crystal	symmetry	case	method	N(E) within ~0.2 eV of EF [states/eV per atom]
ZnTl2	I4/mcm, No. 140	on the lattice of ZnIn2	DFT (LDA)	0.353